Computed values

At the DFT (LDA) level, B1 InN (remark: doubtful: it includes the strain energy of another functional's geometry) shows a ΔE_f of 0.00 eV atom⁻¹. Measurements on InN (P63mc) find a formation enthalpy of -4.8 kcal/mol (298 K). At the DFT-PBEsol level, Ba2Ni3PdP8 in P-4m2, tetragonal shows a ΔE_f of -0.74 eV atom⁻¹. At the SevenNet-l3i5 (machine-learned potential) level, Sr4Sb2Se in I4/mmm, tetragonal shows a ΔE_f of -1.18 eV atom⁻¹. According to MS1, In7PAs2Sb4 in R3m, rhombohedral (remark: doubtful: it includes the strain energy of another functional's geometry) has a ΔE_f of -0.15 eV atom⁻¹. According to DFT-PBEsol, SiW2AlC2 in P63/mmc, hexagonal has a ΔE_f of 0.14 eV atom⁻¹. At the DFT (r2SCAN) level, KVF2Cl2 in P4/mmm, tetragonal shows a ΔE_f of -2.57 eV atom⁻¹. According to SevenNet-0 (machine-learned potential), Zn2AgS4 in Fd-3m, cubic has a ΔE_f of -0.11 eV atom⁻¹. According to DFT-PBEsol, CPb3 in Pmmn, orthorhombic has a ΔE_f of 0.88 eV atom⁻¹. According to hybrid DFT (HSE06), BaSF in C2/m, monoclinic has a ΔE_f of -2.82 eV atom⁻¹. According to DFT-PBEsol, Ti5Mn4Cu in P4/mmm has a ΔE_f of -0.27 eV atom⁻¹. At the WC level, NbWPtCu in Pmm2, orthorhombic (remark: doubtful: it includes the strain energy of another functional's geometry) shows a ΔE_f of -0.11 eV atom⁻¹. At the r²SCAN+rVV10 level, NbAgCu4 in F-43m, cubic shows a ΔE_f of 0.09 eV atom⁻¹. At the DFT-PBEsol level, TiNiAl2 in P4/mmm, tetragonal shows a ΔE_f of -0.56 eV atom⁻¹. According to DFT-PBEsol, Au2ZnSiS4 in Pc, monoclinic has a ΔE_f of -0.40 eV atom⁻¹. According to DFT-PBEsol, SnMoSe4 in I41md, tetragonal has a ΔE_f of -0.21 eV atom⁻¹. At the DFT (LDA) level, Ca2CdTe3 in Immm, orthorhombic shows a ΔE_f of -1.20 eV atom⁻¹. According to WC, Ba2Cu2Cr2TeS5 in Pm, monoclinic (remark: doubtful: it includes the strain energy of another functional's geometry) has a ΔE_f of -1.06 eV atom⁻¹. At the DFT (r2SCAN) level, Sc6As3Sb2Bi in C2/m shows a ΔE_f of -1.30 eV atom⁻¹. According to AM05, NaLi3Nb4O12 in Im-3m, cubic (remark: doubtful: it includes the strain energy of another functional's geometry) has a ΔE_f of -2.40 eV atom⁻¹. At the PET-OMat-S (machine-learned potential) level, SrBi2S4 in R3m, rhombohedral (R3m order with 10% unlike pairs) (remark: doubtful: it includes the strain energy of another functional's geometry) shows a ΔE_f of -0.71 eV atom⁻¹. At the DFT (r2SCAN) level, SrTlAlSe4 in P4/nbm, tetragonal shows a ΔE_f of -1.17 eV atom⁻¹. According to DFT (r2SCAN), Ca6Bi2O in Fm-3m, cubic has a ΔE_f of -1.17 eV atom⁻¹. At the r²SCAN+D3(BJ) level, ordered HfS0.2Se1.8 in P3m1, trigonal shows a ΔE_f of -1.59 eV atom⁻¹. According to hybrid DFT (HSE06), TiWAs in P-62m, hexagonal (remark: doubtful: it includes the strain energy of another functional's geometry) has a ΔE_f of -0.52 eV atom⁻¹. According to DFT-PBEsol, Y2TaNb3Ge4 in C222, orthorhombic has a ΔE_f of -0.64 eV atom⁻¹. According to PET-MAD-S 1.6 (machine-learned potential), Au9Li in Pmmm has a ΔE_f of -0.12 eV atom⁻¹. At the rev-vdW-DF2 level, ordered ZnS0.75Se0.25 in Amm2, orthorhombic shows a ΔE_f of -0.49 eV atom⁻¹. At the DFT (r2SCAN) level, Cu6ZnO8 in Fm-3m, cubic (remark: doubtful) shows a ΔE_f of -0.81 eV atom⁻¹. At the DFT-PBEsol level, Pd2PtZn2O8 in C2/m, monoclinic shows a ΔE_f of -0.76 eV atom⁻¹. According to DFT (LDA), TaSnPtS6 in P3m1, trigonal (remark: doubtful: it includes the strain energy of another functional's geometry) has a ΔE_f of -0.71 eV atom⁻¹. According to DFT (r2SCAN), CdPtAu6 in I4/mmm, tetragonal has a ΔE_f of -0.09 eV atom⁻¹. According to DFT (LDA), CsClF in I4/mmm, tetragonal (remark: doubtful: it includes the strain energy of another functional's geometry) has a ΔE_f of -2.08 eV atom⁻¹.